Calculated properties

Formula, Symmetry, Case, expt., Functional, Remark, Result
AgMoPO4F2, P-1, -, -, r²SCAN+rVV10, -, largest atomic moment 1.08 μB; lead of parallel spins over the best other order -12 meV per magnetic atom
MoOBr2, Immm, "bands: r2scan, kelvin: 600", -, r²SCAN+DMFT on the frontier bands at 600 K, -, instantaneous local moment along one axis by DMFT on the frontier bands 1.27 μB
Co2MnO5(OH), Cm, -, -, r²SCAN, -, shear modulus 103 GPa; Young's modulus 262 GPa
TlPd2TiO5, Cmmm, -, -, r²SCAN, -, formation energy -1.50 eV per atom
Li5Fe3O8, C2, "double counting: following, bands: pbesol, kelvin: 600", -, PBEsol+DMFT at 600 K, -, "magnetic ions' share of the states at the poorer edge of the gap by DMFT, taken as 0 if there is no gap or a wide band sets it 13 %"
Fe3Co4Ge (iron cobalt germanide), P4/mmm, -, -, r²SCAN, -, density 8.56 g/cm³; energy above competing phases 6 meV/atom; cohesive energy 4.80 eV/atom; states at Fermi level 0.24 per eV per atom
WFeC (tungsten iron carbide), Pnma, -, -, r²SCAN, -, formation energy 0.22 eV per atom
Mn2Fe2Co, R3m, -, -, r²SCAN, -, density 7.73 g/cm³; energy above competing phases 170 meV/atom; cohesive energy 4.07 eV/atom; states at Fermi level 0.68 per eV per atom
intermetallic Ir2FeGa, P42/mmc, -, -, r²SCAN, -, volume 13.6 Å³ per atom
Mg2TaO4 (magnesium tantalum oxide), Pmma, -, -, r²SCAN, -, volume 11.3 Å³ per atom
MgMnFeS3 (magnesium manganese iron sulfide), P1, -, -, r²SCAN+rVV10, the magnetic order is undecided, largest atomic moment 4.32 μB; magnetisation 0.08 T; lead of parallel spins over the best other order -117 meV per magnetic atom
Ba2TaO5 (barium tantalum oxide), P21, -, -, r²SCAN, the magnetic order is undecided, largest atomic moment 0.33 μB; magnetisation 0.02 T; lead of parallel spins over the best other order 0.0 meV per magnetic atom
AlMo3O6, P63/m, -, -, r²SCAN, -, formation energy -1.90 eV per atom
GdHBr, R3m, -, -, r²SCAN+rVV10, -, formation energy -1.21 eV per atom
ordered In0.5Ga1.5Se3, P21, -, -, r²SCAN+rVV10, -, volume 25.7 Å³ per atom
CaCO3, P21/c, -, "CaCO3 (R-3c): cohesive energy = 2849.3 kJ/mol (298 K, enthalpy of atomisation at 298.15 K); CaCO3 (calcite, R-3c): density = 2.71 g/cm³ (at STP)", r²SCAN, -, density 3.41 g/cm³; energy above competing phases 278 meV/atom; cohesive energy 5.80 eV/atom